Computed values

DFT (r2SCAN) gives PbS(10-10) surface [P63mc] (10.7 Å thin film) an electron affinity χ of 4.01 eV. When PbS (Fm-3m) is measured, the electron affinity is 4.6 eV (300 K).

MS2 predicts that the (010) surface of In3GaP2As2 [Cm] (4.2 Å film) has an electron affinity χ of 3.63 eV.